First-principles data

## lacunar spinel GaNb₄S₈, r2SCAN structure
r2SCAN + Boltzmann transport with a constant mean free path results
remark: not checked against measurements
orbital MR (B ⊥ I, Bλ = 100 T nm, three-axis average): 0.83 %
orbital MR (B ⊥ I, Bλ = 1000 T nm, three-axis average): 29 %
longitudinal orbital magnetoresistance Δρ/ρ at Bℓ = 100 T nm, averaged over three axes: 0.14 %
longitudinal orbital magnetoresistance Δρ/ρ at Bℓ = 1000 T nm, averaged over three axes: 2.0 %

## Ba₇Al₄Ge₉ (space group Fmm2, orthorhombic), r2SCAN structure, axes c < a < b
HSE06 + Boltzmann transport with a constant mean free path results
remark: not checked against measurements
orbital MR (B ⊥ I, Bλ = 100 T nm, three-axis average): 3.8 %
orbital MR (B ⊥ I, Bλ = 1000 T nm, three-axis average): 110 %
longitudinal orbital magnetoresistance Δρ/ρ at Bℓ = 100 T nm, averaged over three axes: 1.4 %
longitudinal orbital magnetoresistance Δρ/ρ at Bℓ = 1000 T nm, averaged over three axes: 21 %

## LiRuGa₂ (space group Fm3̄m, cubic), r2SCAN structure
HSE06 + Boltzmann transport with a constant mean free path results
remark: not checked against measurements
orbital MR (B ⊥ I, Bλ = 100 T nm, three-axis average): 0.38 %
orbital MR (B ⊥ I, Bλ = 1000 T nm, three-axis average): 15 %
longitudinal orbital magnetoresistance Δρ/ρ at Bℓ = 100 T nm, averaged over three axes: 0.20 %
longitudinal orbital magnetoresistance Δρ/ρ at Bℓ = 1000 T nm, averaged over three axes: 7.3 %

## YPtP (space group P6̄m2, hexagonal), r2SCAN structure
r2SCAN + SOC + Boltzmann transport with a constant mean free path results
remark: not checked against measurements
orbital MR (B ⊥ I, Bλ = 100 T nm, three-axis average): 0.92 %
orbital MR (B ⊥ I, Bλ = 1000 T nm, three-axis average): 17 %
longitudinal orbital magnetoresistance Δρ/ρ at Bℓ = 100 T nm, averaged over three axes: 0.077 %
longitudinal orbital magnetoresistance Δρ/ρ at Bℓ = 1000 T nm, averaged over three axes: 2.9 %

## Sc₃RhC₄ (space group C2/m, monoclinic), r2SCAN structure, axes c < a < b
LAK + Boltzmann transport with a constant mean free path results
remark: not checked against measurements
orbital MR (B ⊥ I, Bλ = 100 T nm, three-axis average): 3.6 %
orbital MR (B ⊥ I, Bλ = 1000 T nm, three-axis average): 70 %
longitudinal orbital magnetoresistance Δρ/ρ at Bℓ = 100 T nm, averaged over three axes: 1.3 %
longitudinal orbital magnetoresistance Δρ/ρ at Bℓ = 1000 T nm, averaged over three axes: 18 %

## Nb2Be17 (space group R-3m), r2SCAN structure
LAK + Boltzmann transport with a constant mean free path results
remark: not checked against measurements
orbital MR (B ⊥ I, Bλ = 100 T nm, three-axis average): 1.8 %
orbital MR (B ⊥ I, Bλ = 1000 T nm, three-axis average): 45 %
longitudinal orbital magnetoresistance Δρ/ρ at Bℓ = 100 T nm, averaged over three axes: 1.2 %
longitudinal orbital magnetoresistance Δρ/ρ at Bℓ = 1000 T nm, averaged over three axes: 34 %

## KAu₄In₂ (space group I4/mcm, tetragonal), r2SCAN structure
LAK + Boltzmann transport with a constant mean free path results
remark: not checked against measurements
orbital MR (B ⊥ I, Bλ = 100 T nm, three-axis average): 8.1 %
orbital MR (B ⊥ I, Bλ = 1000 T nm, three-axis average): 130 %
longitudinal orbital magnetoresistance Δρ/ρ at Bℓ = 100 T nm, averaged over three axes: 5.0 %
longitudinal orbital magnetoresistance Δρ/ρ at Bℓ = 1000 T nm, averaged over three axes: 53 %

## Na₂PdH₂ (space group I4/mmm, tetragonal), r2SCAN structure
HSE06 + Boltzmann transport with a constant mean free path results
remark: not checked against measurements
orbital MR (B ⊥ I, Bλ = 100 T nm, three-axis average): 2.7 %
orbital MR (B ⊥ I, Bλ = 1000 T nm, three-axis average): 130 %
longitudinal orbital magnetoresistance Δρ/ρ at Bℓ = 100 T nm, averaged over three axes: 1.1 %
longitudinal orbital magnetoresistance Δρ/ρ at Bℓ = 1000 T nm, averaged over three axes: 11 %

## Lu₃Ru₂Ge₃ (space group Cmcm, orthorhombic), r2SCAN structure, axes a < b < c
PBEsol + Boltzmann transport with a constant mean free path results
remark: not checked against measurements
orbital MR (B ⊥ I, Bλ = 100 T nm, three-axis average): 1.8 %
orbital MR (B ⊥ I, Bλ = 1000 T nm, three-axis average): 41 %
longitudinal orbital magnetoresistance Δρ/ρ at Bℓ = 100 T nm, averaged over three axes: 0.66 %
longitudinal orbital magnetoresistance Δρ/ρ at Bℓ = 1000 T nm, averaged over three axes: 11 %

## NbSiAs (space group P4/nmm, tetragonal), r2SCAN structure
LAK + Boltzmann transport with a constant mean free path results
remark: not checked against measurements
orbital MR (B ⊥ I, Bλ = 100 T nm, three-axis average): 5.7 %
orbital MR (B ⊥ I, Bλ = 1000 T nm, three-axis average): 150 %
longitudinal orbital magnetoresistance Δρ/ρ at Bℓ = 100 T nm, averaged over three axes: 2.4 %
longitudinal orbital magnetoresistance Δρ/ρ at Bℓ = 1000 T nm, averaged over three axes: 27 %

## Mg3Ir (space group P63/mmc), r2SCAN structure
LAK + Boltzmann transport with a constant mean free path results
remark: not checked against measurements
orbital MR (B ⊥ I, Bλ = 100 T nm, three-axis average): 1.2 %
orbital MR (B ⊥ I, Bλ = 1000 T nm, three-axis average): 29 %
longitudinal orbital magnetoresistance Δρ/ρ at Bℓ = 100 T nm, averaged over three axes: 0.79 %
longitudinal orbital magnetoresistance Δρ/ρ at Bℓ = 1000 T nm, averaged over three axes: 14 %

## Sr₃Sn₅ (space group Cmcm, orthorhombic), r2SCAN structure, axes b < a < c
HSE06 + Boltzmann transport with a constant mean free path results
remark: not checked against measurements
orbital MR (B ⊥ I, Bλ = 100 T nm, three-axis average): 3.3 %
orbital MR (B ⊥ I, Bλ = 1000 T nm, three-axis average): 86 %
longitudinal orbital magnetoresistance Δρ/ρ at Bℓ = 100 T nm, averaged over three axes: 1.8 %
longitudinal orbital magnetoresistance Δρ/ρ at Bℓ = 1000 T nm, averaged over three axes: 33 %

## ZrMoP (space group P6̄2m, hexagonal), r2SCAN structure
HSE06 + Boltzmann transport with a constant mean free path results
remark: not checked against measurements
orbital MR (B ⊥ I, Bλ = 100 T nm, three-axis average): 2.8 %
orbital MR (B ⊥ I, Bλ = 1000 T nm, three-axis average): 72 %
longitudinal orbital magnetoresistance Δρ/ρ at Bℓ = 100 T nm, averaged over three axes: 1.7 %
longitudinal orbital magnetoresistance Δρ/ρ at Bℓ = 1000 T nm, averaged over three axes: 33 %

## BaHg (space group Pm-3m), r2SCAN structure
r2SCAN + Boltzmann transport with a constant mean free path results
remark: not checked against measurements
orbital MR (B ⊥ I, Bλ = 100 T nm, three-axis average): 0.36 %
orbital MR (B ⊥ I, Bλ = 1000 T nm, three-axis average): 23 %
longitudinal orbital magnetoresistance Δρ/ρ at Bℓ = 100 T nm, averaged over three axes: 0.051 %
longitudinal orbital magnetoresistance Δρ/ρ at Bℓ = 1000 T nm, averaged over three axes: 2.0 %

## CaAl2Si2 (space group P-3m1), r2SCAN structure
r2SCAN + Boltzmann transport with a constant mean free path results
remark: not checked against measurements
orbital MR (B ⊥ I, Bλ = 100 T nm, three-axis average): 3.7 %
orbital MR (B ⊥ I, Bλ = 1000 T nm, three-axis average): 140 %
longitudinal orbital magnetoresistance Δρ/ρ at Bℓ = 100 T nm, averaged over three axes: 1.1 %
longitudinal orbital magnetoresistance Δρ/ρ at Bℓ = 1000 T nm, averaged over three axes: 17 %

## Hf5CuPb3 (space group P63/mcm), r2SCAN structure
PBEsol + Boltzmann transport with a constant mean free path results
remark: not checked against measurements
orbital MR (B ⊥ I, Bλ = 100 T nm, three-axis average): 4.2 %
orbital MR (B ⊥ I, Bλ = 1000 T nm, three-axis average): 68 %
longitudinal orbital magnetoresistance Δρ/ρ at Bℓ = 100 T nm, averaged over three axes: 2.4 %
longitudinal orbital magnetoresistance Δρ/ρ at Bℓ = 1000 T nm, averaged over three axes: 31 %